Simulation summary

Ga4As2BiP (I-4, #82) by LDA => mixing energy relative to Ga2AsBi and Ga2AsP in the I-42d structure 30.34 meV atom⁻¹, highest zone-center phonon frequency of the computed cell 336.1 cm-1